crystal, symmetry, theory, remark, energy of mixing from RuFe2Ni and IrFe2Ni in the P4/mmm structure [meV/atom]
Ir2RuFe6Ni3, Cmmm, r²SCAN, doubtful: it includes the strain energy of another functional's geometry, 5.211